First-principles data

[r²SCAN+rVV10 with HSE06 band edges] BeSiN₂ (010)/InSe (0001) (P6₃/mmc): valence band offset of BeSiN₂ with respect to InSe = -1.51 eV, conduction band offset of BeSiN₂ with respect to InSe = 3.87 eV
[r²SCAN+rVV10 with HSE06 band edges] BeO (10-10)/Rb₂PtC₂ (11-20), fit 2: valence band offset of BeO with respect to Rb₂PtC₂ = -4.37 eV, conduction band offset of BeO with respect to Rb₂PtC₂ = 3.74 eV
[r²SCAN+rVV10 with HSE06 band edges] AlN (10-10)/RbLaO₂ (0001): valence band offset of AlN with respect to RbLaO₂ = -3.60 eV, conduction band offset of AlN with respect to RbLaO₂ = -2.70 eV
[r²SCAN+rVV10 with HSE06 band edges] SrSb₂O₆ (10-12)/Ta₃N₅ (110): valence band offset of SrSb₂O₆ with respect to Ta₃N₅ = -2.14 eV, conduction band offset of SrSb₂O₆ with respect to Ta₃N₅ = 0.483 eV
[r²SCAN+rVV10 with HSE06 band edges] CdF₂ (110)/tetragonal PbTiO₃ (100): valence band offset of CdF₂ with respect to PbTiO₃ = -3.02 eV, conduction band offset of CdF₂ with respect to PbTiO₃ = -0.657 eV
[r²SCAN+rVV10 with HSE06 band edges] BaF₂ (111)/trigonal Pr₂O₃ (0001) (remark: 4f levels left out): valence band offset of BaF₂ with respect to Pr₂O₃ = -3.53 eV, conduction band offset of BaF₂ with respect to Pr₂O₃ = 0.110 eV
[r²SCAN+rVV10 with HSE06 band edges] F-43m ZnS(110) on I-4 ZnAl2Se4(001), fit 4: valence band offset of ZnS with respect to ZnAl₂Se₄ = -0.663 eV, conduction band offset of ZnS with respect to ZnAl₂Se₄ = -0.488 eV
[r²SCAN+rVV10 with HSE06 band edges] monoclinic BiVO₄ (010)/K₂S₃ (010): valence band offset of BiVO₄ with respect to K₂S₃ = -1.58 eV, conduction band offset of BiVO₄ with respect to K₂S₃ = -0.811 eV
[r²SCAN+rVV10 with HSE06 band edges] ZnTe (110)/CaPtO₃ (110): valence band offset of ZnTe with respect to CaPtO₃ = 0.449 eV, conduction band offset of ZnTe with respect to CaPtO₃ = -0.626 eV
[r²SCAN+rVV10 with HSE06 band edges] Pnma NaMgF3(101) on Cmc21 SrBi2Ta2O9(100), fit 2: valence band offset of NaMgF₃ with respect to SrBi₂Ta₂O₉ = -2.63 eV, conduction band offset of NaMgF₃ with respect to SrBi₂Ta₂O₉ = 3.24 eV
[r²SCAN+rVV10 with HSE06 band edges] MgO (100)/LaOF (001): valence band offset of MgO with respect to LaOF = 0.898 eV, conduction band offset of MgO with respect to LaOF = 1.20 eV
[r²SCAN+rVV10 with HSE06 band edges] SrF₂ (110)/ZnGa₂Te₄ (100): valence band offset of SrF₂ with respect to ZnGa₂Te₄ = -3.10 eV, conduction band offset of SrF₂ with respect to ZnGa₂Te₄ = 4.43 eV
[r²SCAN+rVV10 with HSE06 band edges] AlAs (100)/FeP₂ (101): valence band offset of AlAs with respect to FeP₂ = -0.0791 eV, conduction band offset of AlAs with respect to FeP₂ = 0.286 eV
[r²SCAN+rVV10 with HSE06 band edges] SrO (100)/ZnTiO₃ (0001): valence band offset of SrO with respect to ZnTiO₃ = 1.78 eV, conduction band offset of SrO with respect to ZnTiO₃ = 1.79 eV
[r²SCAN+rVV10 with HSE06 band edges] CaS (100)/AlAs (100): valence band offset of CaS with respect to AlAs = -1.68 eV, conduction band offset of CaS with respect to AlAs = -0.262 eV
[r²SCAN+rVV10 with HSE06 band edges] NaMgF₃ (001)/Ca₂Ga₂O₅ (010): valence band offset of NaMgF₃ with respect to Ca₂Ga₂O₅ = -3.73 eV, conduction band offset of NaMgF₃ with respect to Ca₂Ga₂O₅ = 1.87 eV